First-principles data

r²SCAN with semicore states predicts that a Ga atom (bonded to 4 O at 1.82 to 1.89 Å) (the 2nd highest in coupling of 3 such) in low-density amorphous InGaZnO₄ (5.24 g/cm³) (defect-free quenched configuration #7) (remark: such values missed their lab check; a learned potential made the glass) has a ⁷¹Ga NMR quadrupolar coupling parameter C_Q of 21.1 MHz.